Computed values

Calculations on Tl₂Zn₂Pt₃S₆ (R3̄m) with r2SCAN+rVV10 yield a density of 8.48 g cm⁻³, a decomposition energy ΔEd (compound minus competing phases) of 37 meV atom⁻¹ and a cohesion energy of 4.07 eV per atom. Calculations on RbSnIBr2 (P4/mbm) with r2SCAN+rVV10 yield a density of 4.22 g cm⁻³, a decomposition energy ΔEd (compound minus competing phases) of 34 meV atom⁻¹ and a cohesion energy of 2.94 eV per atom. Calculations on SnTaOF₅ (P1̄) with r2SCAN+rVV10 yield a density of 5.91 g cm⁻³, a decomposition energy ΔEd (compound minus competing phases) of 15 meV atom⁻¹ and a cohesion energy of 5.44 eV per atom. With PBE, we obtain for BiBr (C2/m) a density of 5.85 g cm⁻³, a decomposition energy ΔEd (compound minus competing phases) of 28 meV atom⁻¹ and a cohesion energy of 2.44 eV per atom.